Calculated properties

r2SCAN+rVV10 run on HgMnTe in P4/nmm finished: average volume per atom = 29.2 Å³ per atom